compound & symmetry & system & theory & result & experiment \\
\hline
HfNiGe & F$\bar{4}$3m, cubic & in the unit cell of TiNiGe & PBEsol0 & theoretical minimum direct band gap 2.288 eV; largest on-site spin moment 0.000 μ_B & - \\
ZB GaAs & - & - & GW (G0W0@PBEsol) & theoretical minimum direct band gap 1.188 eV & band gap 1.43 eV (sphalerite, at Γ) \\